Simulation summary

| formula | system | theory | remark | result |
|---|---|---|---|---|
| the second transition state in the aqueous cleavage of the Si-O bond of Si(C(CH3)3)(OH)2-OSiH3 (a cluster model of a low-k film or a silane's monolayer) by HF | 3 further explicit waters, etchant at 1 mol/L, associative path; at this point: H transfer | ωB97M-V/SMD//B3LYP-D4 | - | WBI of the Si–O bond to the leaving group 0.42; IAO-derived charge of the silicon center 1.79 e; leaving O atom charge (IAO) -0.92 e |
| In at the coincidence interface of Ru(0001) with Ti-terminated TiN(111) | substituting on the most compressed Ru site, one solute atom per 1.01 nm², matched at 16:13 surface cells, rotated by 13.9°, TiN strained by 0.3% and 0.3% | r²SCAN | not checked against measurements; an idealized interface, with no sites tried inside the TiN | ΔE_seg (bulk Ru substitutional reference, negative = exothermic segregation) -0.11 eV |
| amorphous InGaO_x (In/Ga = 3/1) | In atom (bonded to 6 O at 2.07 to 2.49 Å), quenched structure 8, no defects | r2SCAN with semicore states | such values missed their lab check, which had only other elements; a learned potential made the glass; the sign means little, as η is near 1 | quadrupole coupling constant C_Q of ¹¹⁵In -246 MHz |
| the gas-phase protolysis MoCp2Cl2 + N2H4 → Mo(NH2NH)Cp2Cl + HCl | - | PW6B95-D3(BJ)//ωB97X-D3(BJ) | the same calculation in ωB97M-V missed its lab check on activation energies | singlet TS enthalpy at 298 K with respect to the isolated reactants (step 1 of 2) 87.7 kJ mol⁻¹ |